DFT results

- GaTlSSe, 2D slab: BLYP (remark: doubtful) electron affinity 4.71 eV
- GeBi$_{2}$S$_{2}$Te$_{2}$, 2D slab: PBE (remark: doubtful) electron affinity 4.83 eV
- ZnCd$_{3}$Cl$_{8}$, 2D slab: HSE06@PBE electron affinity 3.07 eV
- PtSSe, 2D slab: LDA (remark: doubtful) electron affinity 4.77 eV
- ZrSSe, 2D slab: vdW-DF-C09 (remark: doubtful) electron affinity 5.81 eV
- Ga2Te2ClI, sheet, +1.5% biaxial strain in its plane: PW91 (remark: doubtful) electron affinity 4.17 eV
- In5GaSe6, sheet, +2% biaxial strain in its plane: PBEsol electron affinity 4.54 eV
- GeSe, 2D slab: r2SCAN electron affinity 3.25 eV
- Bi$_{3}$SbS$_{6}$, 2D slab: PW91 (remark: doubtful) electron affinity 5.14 eV
- BiSbSe$_{3}$, 2D slab: PBEsol electron affinity 4.85 eV
- ScTeCl, 2D slab, uniaxial Δa/a$_{0}$ = +2%, with a the shortest lattice vector: r2SCAN electron affinity 4.91 eV
- SbGaSe$_{2}$Te, 2D slab: PW91 (remark: doubtful) electron affinity 4.45 eV
- InSb3Se6, sheet: PBE+D3(BJ) (remark: doubtful) electron affinity 4.63 eV
- Bi$_{2}$S$_{3}$, 2D slab: vdW-DF electron affinity 5.47 eV
- GaSe, 2D slab: r2SCAN electron affinity 3.58 eV
- NbBiS$_{2}$Se$_{2}$, 2D slab: revPBE electron affinity 5.11 eV
- ZrPtSSe3, sheet: HSE06@PBE (remark: doubtful) electron affinity 4.64 eV
- ZrNCl, sheet: HSE06@PBE electron affinity 3.96 eV
- Pb$_{2}$SSe, 2D slab: LDA (remark: doubtful) electron affinity 3.35 eV
- Sb2PCl2I, sheet: HSE06 electron affinity 3.87 eV
- SnO, sheet: LDA electron affinity 2.79 eV
- SnCdO2, sheet: HSE06@PBE (remark: doubtful) electron affinity 1.94 eV
- GePH$_{6}$F, 2D slab: TPSS (remark: doubtful) electron affinity 2.77 eV
- BaSb$_{2}$Te$_{4}$, 2D slab: LDA electron affinity 4.63 eV